Calculated properties

Calculations on Hf2MnRh (P4/mmm) with PBEsol+SOC yield an electronic density of states near the Fermi level (within about 0.2 eV) of 0.266 states/eV per atom.